Simulation summary

Si: the Si(001) surface with 2 B, 1 P and 2 H added, and 2 Si removed, structure 25dca5 by DFT (r2SCAN) → energy change from the start -0.39 eV